Simulation summary

- NbWSiC3 (Cm, no. 8): PBEsol+DMFT max. long-lived d moment (PM state) 0.025 Bohr magnetons, maximum equal-time d-shell moment 1.620 Bohr magnetons, quasiparticle mass renormalization 1.029
- Mg6MnGa2 (P-62m): r²SCAN (remark: not the ground state) atomic volume 19.7 Å3/atom